Calculated properties

When wurtzite AlN with Mg on 25% of the cation sites and Mo on 8.33% of the cation sites (stress-free, one quasi-random Al32Mg12Mo4N48 cell, lowest unconstrained path found for polarization reversal in 48 formula units) is calculated with r2SCAN meta-GGA (remark: not checked against measurements; may be too low), the transition-state energy for polarization switching, relative to the initial polar state is 75.4 meV per formula unit.
When polar orthorhombic (Pca21) ZrO2 with Lu on 3.12% of the cation sites and Ta on 3.12% of the cation sites (zero pressure, single Zr30LuTaO64 SQS realization, uniform (no nucleation or domain walls) switching through the tetragonal phase) is calculated with DFT-LDA (remark: not checked against measurements), the transition-state energy for polarization switching, relative to the initial polar state is 38.4 meV per formula unit, the end-point energy difference of the switching path (final minus initial) at fixed dopant arrangement is -1.0 meV per formula unit and the ferroelectric polarization Ps along c, half of the total reversal 2P_s is 56.4 μC/cm2.
We ran r2SCAN meta-GGA on wurtzite-structure AlN with 16.7% of its cation sites occupied by Sc (biaxially strained (0%) (0001) film, single Al40Sc8N48 SQS, coherent polarization reversal through the layered hexagonal phase) (remark: not checked against measurements) and found that its transition-state energy for polarization switching, relative to the initial polar state is 337.5 meV per formula unit and its end-point energy difference of the switching path (final minus initial) at fixed dopant arrangement is 1.1 meV per formula unit.
We ran HSE06 on r2SCAN+rVV10 geometries on Ta,N-codoped polar orthorhombic Hf0.5Zr0.5O2 (Pca2₁) with Ta on 6.25% of cation sites and N on 3.12% of anion sites (σ = 0, one Hf15Zr15Ta2O62N2 SQS supercell, coherent polarization reversal with polar/spacer layer exchange) (remark: not checked against measurements; may be too low, as this method's own top may lie elsewhere; another path to the same state is lower) and found that its transition-state energy for polarization switching, relative to the initial polar state is 48.1 meV per formula unit.
We ran HSE06 on r2SCAN+rVV10 geometries on polar orthorhombic (Pca21) ZrO2 with Yb on 6.25% of the cation sites and compensating vacancies on 1.56% of the O sites (stress-free, one quasi-random Zr30Yb2O63 cell, uniform polarization reversal with oxygen crossing the cation planes, through Pbcm) (remark: not checked against measurements) and found that its transition-state energy for polarization switching, relative to the initial polar state is 167.4 meV per formula unit.
When ZrO2 in the polar orthorhombic Pca2_1 phase ((111) film, in-plane biaxial strain -3%, best (lowest) unconstrained path found for reversing P in 32 f.u.) is calculated with HSE06 on r2SCAN+rVV10 geometries (remark: not checked against measurements; the path passes a structure below both polar states), the transition-state energy for polarization switching, relative to the initial polar state is 21.3 meV per formula unit.
When wurtzite-phase GaN ((0001) film, in-plane biaxial strain +3%, best (lowest) unconstrained path found for reversing P in 48 f.u.) is calculated with r2SCAN+rVV10 (remark: not checked against measurements), the transition-state energy for polarization switching, relative to the initial polar state is 108.0 meV per formula unit.
We ran DFT (PBEsol) on wurtzite GaN with Sr on 8.33% of the cation sites and Zr on 8.33% of the cation sites (stress-free, one quasi-random Ga40Sr4Zr4N48 cell, uniform polarization reversal through the layered hexagonal structure) (remark: not checked against measurements) and found that its transition-state energy for polarization switching, relative to the initial polar state is 353.7 meV per formula unit, its end-point energy difference of the switching path (final minus initial) at fixed dopant arrangement is 19.0 meV per formula unit and its ferroelectric polarization Ps along c, half of the total reversal 2P_s is 122.7 μC/cm2.
We ran HSE06 on r2SCAN+rVV10 geometries on polar orthorhombic (Pca21) ZrO2 with Bi on 18.8% of the cation sites and compensating vacancies on 4.69% of the O sites (stress-free, single Zr26Bi6O61 special quasirandom structure, lowest-barrier path found without constraints for polarization reversal in 32 formula units) (remark: not checked against measurements; a more distorted form of the stress-free polar phase is lower) and found that its transition-state energy for polarization switching, relative to the initial polar state is 74.0 meV per formula unit.
When polar orthorhombic (Pca21) HfO2 with La on 12.5% of the cation sites and compensating vacancies on 3.12% of the O sites (stress-free, single Hf28La4O62 special quasirandom structure, lowest-barrier path found without constraints for polarization reversal in 32 formula units) is calculated with r2SCAN+rVV10 (remark: not checked against measurements), the transition-state energy for polarization switching, relative to the initial polar state is 88.8 meV per formula unit.
We ran r2SCAN+rVV10 on polar orthorhombic (Pca21) ZrO2 with La on 6.25% of the cation sites and Ta on 6.25% of the cation sites (zero external stress, single Zr28La2Ta2O64 SQS cell, concerted ferroelectric switching by O migration across the cation layers via Pbcm) (remark: not checked against measurements) and found that its transition-state energy for polarization switching, relative to the initial polar state is 118.8 meV per formula unit, its end-point energy difference of the switching path (final minus initial) at fixed dopant arrangement is 0.1 meV per formula unit and its ferroelectric polarization Ps along c, half of the total reversal 2P_s is 67.2 μC/cm2.
We ran r2SCAN+rVV10 on polar orthorhombic (Pca21) ZrO2 with Ba on 3.12% of the cation sites and compensating vacancies on 1.56% of the O sites ((111) layer under equibiaxial strain of +1%, one Zr31BaO63 special quasi-random cell, domain-wall-free switching with interchange of spacer and polar sublayers) (remark: not checked against measurements) and found that its transition-state energy for polarization switching, relative to the initial polar state is 49.5 meV per formula unit, its end-point energy difference of the switching path (final minus initial) at fixed dopant arrangement is 24.1 meV per formula unit, its ferroelectric polarization Ps along c, half of the total reversal 2P_s is 46.8 μC/cm2 and its out-of-plane spontaneous polarisation is 26.9 μC/cm2.
We ran r2SCAN meta-GGA on wurtzite-structure AlN with 33.3% of its cation sites occupied by Sc (biaxially strained (+2%) (0001) film, single Al32Sc16N48 SQS, coherent polarization reversal through the layered hexagonal phase) (remark: not checked against measurements) and found that its transition-state energy for polarization switching, relative to the initial polar state is 124.1 meV per formula unit and its end-point energy difference of the switching path (final minus initial) at fixed dopant arrangement is 1.3 meV per formula unit.
We ran HSE06 on r2SCAN+rVV10 geometries on wurtzite Al0.83Sc0.17N with compensating vacancies on 4.17% of the cation sites and compensating vacancies on 4.17% of the N sites (stress-free, one quasi-random Al38Sc8N46 cell, uniform polarization reversal through the layered hexagonal structure) (remark: not checked against measurements) and found that its transition-state energy for polarization switching, relative to the initial polar state is 81.9 meV per formula unit.
When wurtzite-type AlN with magnesium substituted on 16.7% and tantalum on 8.33% of the cation sites ((0001) film, εxx = εyy = 0%, single SQS cell (Al36Mg8Ta4N48), lowest unconstrained switching pathway found, 48 f.u. switched) is calculated with r2SCAN+rVV10 (remark: not checked against measurements), the transition-state energy for polarization switching, relative to the initial polar state is 81.9 meV per formula unit.
When polar orthorhombic (space group No. 29) ZrO2 co-substituted with Gd (6.25% of cation sites) and Ge (3.12% of cation sites) plus compensating O-site vacancies (1.56% of O sites) (zero pressure, single Zr29Gd2GeO63 SQS realization, uniform (no nucleation or domain walls) switching through the tetragonal phase) is calculated with DFT-LDA (remark: not checked against measurements; probably an upper bound), the transition-state energy for polarization switching, relative to the initial polar state is 26.0 meV per formula unit.